First-principles data

Task: estimate the DFT-PBEsol result for Ir2Mg6Rh (P-3m1).
Answer: V/N 16 Å3/atom

Q: What does DFT-PBEsol give for FH2MgRb (P4/mmm) (remark: without LO-TO splitting)?
A: The ω_max(Γ) is 1097 cm-1.

Q: What does rSCAN give for HfS2Se2Te2Zr2 (Cm) ((001) in-plane biaxial strain of -1.2%)?
A: The electronic density of states near the Fermi level (within about 0.2 eV) is 0.132 states/eV per atom.

Task: estimate the SevenNet-0 (machine-learned potential) result for HfN2Zr (Pmma).
Answer: B0 259 GPa

Task: estimate the DFT-r2SCAN result for rubidium hexafluorotantalate (Fm-3m) (+2% uniaxial strain parallel to [111]).
Answer: static dielectric constant ε0 3

Q: What does HSE06+D3(BJ) give for SeTeW (Pm)?
A: The V/N is 21 Å3/atom.

Q: What does r²SCAN+D3(BJ) give for NbSSe3W (P3m1) ((0001) in-plane biaxial strain of +0.8%)?
A: The lowest optical-branch frequency at the BZ center (negative for an imaginary mode) is 22.64 cm-1.

Task: estimate the PET-OMAD-S (machine-learned potential) result for Zr3NbC2N2 (P-6m2).
Answer: C44 132.1 GPa, ν (Hill average) 0.240, polycrystalline longitudinal sound velocity 7.660 km/s, aggregate shear-wave velocity VS 4.478 km/s and θD from elastic constants 650.3 K

Task: estimate the DFT-PBEsol result for Ca2CoO3 (P-3m1) (constrained to the Ca2MnO3 lattice).
Answer: lowest optical-branch frequency at the BZ center (negative for an imaginary mode) 113.1 cm-1

Task: estimate the WC result for GeSiC2 (P-4m2) (at 8 GPa).
Answer: V/N 11 Å3/atom

Q: What does PET-OMAD-S (machine-learned potential) give for SrMg5 (F-43m)?
A: The lowest optical-branch frequency at the BZ center (negative for an imaginary mode) is 101.9 cm-1.

Q: What does DFT (LDA) give for GeMn2 (P6_3/mmc) (biaxially strained by +1% in the (0001) plane, cell otherwise fixed)?
A: The magnetic moment is 1.8 μB per atom.